GeSnO4 in P21/m was studied in MACE-MPA-0 (machine-learned potential) (remark: doubtful), where its ΔE_f equals -1.71 eV atom⁻¹.
CdZnSeTe in R3m, #160 was studied in DFT-PBEsol, where its ΔE_f equals -0.50 eV atom⁻¹.
La2Bi in I4/mmm was studied in DFT-PBEsol, where its ΔE_f equals -0.78 eV atom⁻¹.
Within DFT-PBEsol, LaYLuAlO6 in R3, #146 (m/n superlattice, m = 2, n = 2) is found to have a ΔE_f of -3.34 eV atom⁻¹.
Within WC, ZrNbCN in P4/mmm (1 + 1 superlattice) (remark: doubtful: it includes the strain energy of another functional's geometry) is found to have a ΔE_f of -1.37 eV atom⁻¹.
CdHg2Zn3Se3S3 in Cm, #8 (m/n superlattice, m = 2, n = 2) was studied in MACE-MPA-0 (machine-learned potential), where its ΔE_f equals -0.51 eV atom⁻¹.
AlB2P2As in I-4m2 was studied in SevenNet-0 (machine-learned potential), where its ΔE_f equals -0.22 eV atom⁻¹.
Cu2RhNiAl4 in Pmm2, #25 was studied in DFT-PBEsol, where its ΔE_f equals -0.55 eV atom⁻¹.